DFT (r2SCAN) run on Cu1 Ge4 Ni3 Y2 [P-4m2, No. 115], neutral vacant germanium site (site 2 of 3), cell size N_atoms = 30 finished: average outward displacement of the defect's nearest neighbors = -0.102 Å, largest displacement magnitude among host-lattice atoms = 0.102 Å
DFT (r2SCAN) run on Li1 S2 Sb1 [R-3, No. 148], neutral vacant sulfur site (6-fold site), cell size N_atoms = 48 finished: average outward displacement of the defect's nearest neighbors = 0.114 Å, largest displacement magnitude among host-lattice atoms = 0.542 Å
DFT (r2SCAN) run on Ga1 Pd14 V1 [P4/mmm, No. 123], neutral vacant palladium site (site 5 of 5), cell size N_atoms = 32 finished: average outward displacement of the defect's nearest neighbors = -0.074 Å, largest displacement magnitude among host-lattice atoms = 0.406 Å
DFT (r2SCAN) run on Ni1 Pd3 Si4 [Pm, No. 6], neutral vacant palladium site (site 2 of 3), cell size N_atoms = 32 finished: average outward displacement of the defect's nearest neighbors = -0.071 Å, largest displacement magnitude among host-lattice atoms = 0.178 Å